First-principles data

We ran r2SCAN+rVV10 on Zn_5 on OH-covered monoclinic HfO<sub>2</sub>(-111) (terminal OH: 2.3 nm⁻², bridging OH: 2.3 nm⁻²) (lowest flat-lying form) (remark: the flat form isn't level) and found that its shortest Zn-Zn distance in the cluster is 2.41 Å, its minimum distance to surface O atoms is 1.97 Å, its overall charge state of the cluster from Bader charge analysis is 0.43 e, its net spin magnetisation of the cluster by Hirshfeld partitioning is 0.0 μB and its E<sub>adh</sub>, frozen free-cluster reference (positive = bound) is 2.47 eV.
When an N atom (bonded to 5 Ti at 2.03 to 2.20 Å; 2.9 Å from the defect's centre; in the electrode's outer plane) at O on N's site (in the electrode's outer plane) in a stack of monoclinic ZrO2(010) between TiN(001) electrodes is calculated with r2SCAN ΔSCF (remark: atoms' shifts narrowly missed their lab check; one small model of the interface; the stack has a lower, rebuilt form; the stack's own moments are left out), the N 1s binding energy shift with respect to the same atom without the defect is -0.07 eV.